First-principles data

compound	space group	case	functional	remark	result
ScNiB4	Pbam	r2SCAN structure, axes c < a < b	GGA-PBEsol	-	(ρ₀λ)_a, constant mean free path 17.7 ×10⁻¹⁶ Ω m²; b-axis ρ₀λ figure of merit in the constant-mean-free-path approximation 30.0 ×10⁻¹⁶ Ω m²; resistivity–mean free path product for transport along c, constant-λ approximation 11.1 ×10⁻¹⁶ Ω m²; ρ·λ (constant-MFP model, with ρ taken as 3/Tr σ) 16.7 ×10⁻¹⁶ Ω m²
fcc Ca	-	-	r2SCAN with spin–orbit coupling	not checked against measurements	ρ₀λ product (constant mean free path approximation) 12.7 ×10⁻¹⁶ Ω m²
Y2Rh3Sn5	No. 36	relaxed using the r2SCAN functional, a the shortest axis and b the longest	GGA-PBEsol	-	(ρ₀λ)_a, constant mean free path 10.7 ×10⁻¹⁶ Ω m²; b-axis ρ₀λ figure of merit in the constant-mean-free-path approximation 89.2 ×10⁻¹⁶ Ω m²; resistivity–mean free path product for transport along c, constant-λ approximation 36.8 ×10⁻¹⁶ Ω m²; ρ·λ (constant-MFP model, with ρ taken as 3/Tr σ) 22.8 ×10⁻¹⁶ Ω m²
beta-PdCu	-	-	GGA-PBEsol	not checked against measurements	ρ₀λ product (constant mean free path approximation) 8.64 ×10⁻¹⁶ Ω m²
rock-salt TaC	Fm-3m	r2SCAN structure	r2SCAN with spin–orbit coupling	-	ρ₀λ product (constant mean free path approximation) 7.01 ×10⁻¹⁶ Ω m²
Mg3Ir	P63/mmc	r2SCAN structure	HSE06 hybrid DFT	-	(ρ₀λ)_a, constant mean free path 15.9 ×10⁻¹⁶ Ω m²; resistivity–mean free path product for transport along c, constant-λ approximation 13.2 ×10⁻¹⁶ Ω m²; ρ·λ (constant-MFP model, with ρ taken as 3/Tr σ) 14.9 ×10⁻¹⁶ Ω m²
ReGe2	No. 12	r2SCAN-relaxed structure, b < c < a	GGA-PBEsol	-	ρ·λ (constant-MFP model, with ρ taken as 3/Tr σ) 33.0 ×10⁻¹⁶ Ω m²
YAu3	Pmmn	r2SCAN structure, axes a < c < b	r2SCAN meta-GGA	-	(ρ₀λ)_a, constant mean free path 16.9 ×10⁻¹⁶ Ω m²; b-axis ρ₀λ figure of merit in the constant-mean-free-path approximation 14.3 ×10⁻¹⁶ Ω m²; resistivity–mean free path product for transport along c, constant-λ approximation 19.8 ×10⁻¹⁶ Ω m²; ρ·λ (constant-MFP model, with ρ taken as 3/Tr σ) 16.7 ×10⁻¹⁶ Ω m²
Ti2SnC MAX phase	-	-	HSE06 hybrid DFT	not checked against measurements	(ρ₀λ)_a, constant mean free path 10.4 ×10⁻¹⁶ Ω m²; resistivity–mean free path product for transport along c, constant-λ approximation 27.5 ×10⁻¹⁶ Ω m²; (ρ₀λ)_avg, average over transport directions, constant mean free path 13.1 ×10⁻¹⁶ Ω m²
Pd5ZnP	No. 123	cell and coordinates from the r²SCAN meta-GGA	r2SCAN with spin–orbit coupling	-	(ρ₀λ)_a, constant mean free path 17.7 ×10⁻¹⁶ Ω m²; resistivity–mean free path product for transport along c, constant-λ approximation 12.2 ×10⁻¹⁶ Ω m²; ρ·λ (constant-MFP model, with ρ taken as 3/Tr σ) 15.4 ×10⁻¹⁶ Ω m²
Ta2Se8I	I422	r2SCAN structure	LAK	without dispersion, so weakly bound layers or chains may lie too far apart	(ρ₀λ)_a, constant mean free path 3370 ×10⁻¹⁶ Ω m²; resistivity–mean free path product for transport along c, constant-λ approximation 40.3 ×10⁻¹⁶ Ω m²; ρ·λ (constant-MFP model, with ρ taken as 3/Tr σ) 118 ×10⁻¹⁶ Ω m²
YCuP2	No. 129	cell and coordinates from the r²SCAN meta-GGA	GGA-PBEsol	-	(ρ₀λ)_a, constant mean free path 13.0 ×10⁻¹⁶ Ω m²; resistivity–mean free path product for transport along c, constant-λ approximation 217 ×10⁻¹⁶ Ω m²; ρ·λ (constant-MFP model, with ρ taken as 3/Tr σ) 19.0 ×10⁻¹⁶ Ω m²
Li2PdGa	No. 216	cell and coordinates from the r²SCAN meta-GGA	r2SCAN meta-GGA	-	ρ₀λ product (constant mean free path approximation) 8.26 ×10⁻¹⁶ Ω m²
YWC2	No. 62	crystal structure from r2SCAN, cell edges b, a, c in order of increasing length	HSE06 hybrid DFT	-	(ρ₀λ)_a, constant mean free path 35.4 ×10⁻¹⁶ Ω m²; b-axis ρ₀λ figure of merit in the constant-mean-free-path approximation 17.7 ×10⁻¹⁶ Ω m²; resistivity–mean free path product for transport along c, constant-λ approximation 20.9 ×10⁻¹⁶ Ω m²; ρ·λ (constant-MFP model, with ρ taken as 3/Tr σ) 22.6 ×10⁻¹⁶ Ω m²
Sc3OsC4	C2/m	r2SCAN structure, axes b < c < a	LAK	-	ρ·λ (constant-MFP model, with ρ taken as 3/Tr σ) 26.0 ×10⁻¹⁶ Ω m²
TlS	No. 166	cell and coordinates from the r²SCAN meta-GGA	r2SCAN meta-GGA	without dispersion, so weakly bound layers or chains may lie too far apart; its Fermi surface is small, so slight doping could change this greatly; it has a gap, or nearly one, in some functional, so may be no metal	(ρ₀λ)_a, constant mean free path 570 ×10⁻¹⁶ Ω m²; resistivity–mean free path product for transport along c, constant-λ approximation 161 ×10⁻¹⁶ Ω m²; ρ·λ (constant-MFP model, with ρ taken as 3/Tr σ) 308 ×10⁻¹⁶ Ω m²
CrB-type ScSi	Cmcm	r2SCAN structure, axes c < a < b	LAK	-	(ρ₀λ)_a, constant mean free path 39.5 ×10⁻¹⁶ Ω m²; b-axis ρ₀λ figure of merit in the constant-mean-free-path approximation 29.4 ×10⁻¹⁶ Ω m²; resistivity–mean free path product for transport along c, constant-λ approximation 7.03 ×10⁻¹⁶ Ω m²; ρ·λ (constant-MFP model, with ρ taken as 3/Tr σ) 14.9 ×10⁻¹⁶ Ω m²
Ti2TlC MAX phase	-	cell and coordinates from the r²SCAN meta-GGA	GGA-PBEsol	-	(ρ₀λ)_a, constant mean free path 15.2 ×10⁻¹⁶ Ω m²; resistivity–mean free path product for transport along c, constant-λ approximation 67.8 ×10⁻¹⁶ Ω m²; ρ·λ (constant-MFP model, with ρ taken as 3/Tr σ) 20.5 ×10⁻¹⁶ Ω m²
Y2Ni3Si5	No. 72	geometry optimized at the r²SCAN level, axis convention c < a < b	r2SCAN meta-GGA	-	(ρ₀λ)_a, constant mean free path 35.7 ×10⁻¹⁶ Ω m²; b-axis ρ₀λ figure of merit in the constant-mean-free-path approximation 22.0 ×10⁻¹⁶ Ω m²; resistivity–mean free path product for transport along c, constant-λ approximation 19.3 ×10⁻¹⁶ Ω m²; ρ·λ (constant-MFP model, with ρ taken as 3/Tr σ) 23.9 ×10⁻¹⁶ Ω m²
IrPdB	No. 43	geometry optimized at the r²SCAN level, axis convention c < a < b	GGA-PBEsol	-	(ρ₀λ)_a, constant mean free path 14.3 ×10⁻¹⁶ Ω m²; b-axis ρ₀λ figure of merit in the constant-mean-free-path approximation 24.8 ×10⁻¹⁶ Ω m²; resistivity–mean free path product for transport along c, constant-λ approximation 14.1 ×10⁻¹⁶ Ω m²; ρ·λ (constant-MFP model, with ρ taken as 3/Tr σ) 16.5 ×10⁻¹⁶ Ω m²
Pt5InAs	No. 123	cell and coordinates from the r²SCAN meta-GGA	r2SCAN meta-GGA	-	(ρ₀λ)_a, constant mean free path 48.7 ×10⁻¹⁶ Ω m²; resistivity–mean free path product for transport along c, constant-λ approximation 31.9 ×10⁻¹⁶ Ω m²; ρ·λ (constant-MFP model, with ρ taken as 3/Tr σ) 41.4 ×10⁻¹⁶ Ω m²
Pt3Sb2	No. 72	geometry optimized at the r²SCAN level, axis convention c < a < b	HSE06 hybrid DFT	-	(ρ₀λ)_a, constant mean free path 27.9 ×10⁻¹⁶ Ω m²; b-axis ρ₀λ figure of merit in the constant-mean-free-path approximation 22.3 ×10⁻¹⁶ Ω m²; resistivity–mean free path product for transport along c, constant-λ approximation 22.3 ×10⁻¹⁶ Ω m²; ρ·λ (constant-MFP model, with ρ taken as 3/Tr σ) 23.9 ×10⁻¹⁶ Ω m²
SnNb3S6	No. 193	cell and coordinates from the r²SCAN meta-GGA	r2SCAN with spin–orbit coupling	-	(ρ₀λ)_a, constant mean free path 25.7 ×10⁻¹⁶ Ω m²; resistivity–mean free path product for transport along c, constant-λ approximation 771 ×10⁻¹⁶ Ω m²; ρ·λ (constant-MFP model, with ρ taken as 3/Tr σ) 37.9 ×10⁻¹⁶ Ω m²
MoAl12	Im-3	r2SCAN structure	HSE06 hybrid DFT	-	ρ₀λ product (constant mean free path approximation) 23.0 ×10⁻¹⁶ Ω m²
Sc6Pb5	No. 72	geometry optimized at the r²SCAN level, axis convention c < a < b	r2SCAN meta-GGA	-	(ρ₀λ)_a, constant mean free path 42.0 ×10⁻¹⁶ Ω m²; b-axis ρ₀λ figure of merit in the constant-mean-free-path approximation 42.0 ×10⁻¹⁶ Ω m²; resistivity–mean free path product for transport along c, constant-λ approximation 42.9 ×10⁻¹⁶ Ω m²; ρ·λ (constant-MFP model, with ρ taken as 3/Tr σ) 42.3 ×10⁻¹⁶ Ω m²
K2Hg7	No. 164	cell and coordinates from the r²SCAN meta-GGA	r2SCAN with spin–orbit coupling	-	(ρ₀λ)_a, constant mean free path 23.9 ×10⁻¹⁶ Ω m²; resistivity–mean free path product for transport along c, constant-λ approximation 24.5 ×10⁻¹⁶ Ω m²; ρ·λ (constant-MFP model, with ρ taken as 3/Tr σ) 24.1 ×10⁻¹⁶ Ω m²
MnP-type PdSi	Pnma	-	r2SCAN with spin–orbit coupling	not checked against measurements	(ρ₀λ)_a, constant mean free path 11.0 ×10⁻¹⁶ Ω m²; b-axis ρ₀λ figure of merit in the constant-mean-free-path approximation 15.5 ×10⁻¹⁶ Ω m²; resistivity–mean free path product for transport along c, constant-λ approximation 16.5 ×10⁻¹⁶ Ω m²; (ρ₀λ)_avg, average over transport directions, constant mean free path 13.9 ×10⁻¹⁶ Ω m²
YPb3	Pm-3m	r2SCAN structure	GGA-PBEsol	-	ρ₀λ product (constant mean free path approximation) 10.2 ×10⁻¹⁶ Ω m²
NiAs-type CuSn	P63/mmc	r2SCAN structure	GGA-PBEsol	-	(ρ₀λ)_a, constant mean free path 8.53 ×10⁻¹⁶ Ω m²; resistivity–mean free path product for transport along c, constant-λ approximation 10.1 ×10⁻¹⁶ Ω m²; ρ·λ (constant-MFP model, with ρ taken as 3/Tr σ) 9.00 ×10⁻¹⁶ Ω m²
SrIrGe3	No. 107	cell and coordinates from the r²SCAN meta-GGA	GGA-PBEsol	-	(ρ₀λ)_a, constant mean free path 24.2 ×10⁻¹⁶ Ω m²; resistivity–mean free path product for transport along c, constant-λ approximation 14.6 ×10⁻¹⁶ Ω m²; ρ·λ (constant-MFP model, with ρ taken as 3/Tr σ) 19.8 ×10⁻¹⁶ Ω m²
B2 AuCd	-	-	HSE06 hybrid DFT	not checked against measurements; the lattice has imaginary phonons at 295 K in one or more functionals	ρ₀λ product (constant mean free path approximation) 9.32 ×10⁻¹⁶ Ω m²
SrIn4	C2/m	r2SCAN structure, axes b < c < a	LAK	-	ρ·λ (constant-MFP model, with ρ taken as 3/Tr σ) 26.1 ×10⁻¹⁶ Ω m²